La2Ni2Zn in Immm
functional: r2SCAN meta-GGA
crystallographic density Dx: 7.52 g/cm³
energy above the lowest-energy combination of other phases: 3 meV/atom
cohesive energy: 4.05 eV/atom
density of states at the Fermi energy: 0.77 per eV per atom

Pd6HgTe2 in I4mm
functional: isotropic Eliashberg theory in r2SCAN
superconducting transition temperature from isotropic Eliashberg theory: 0.3 K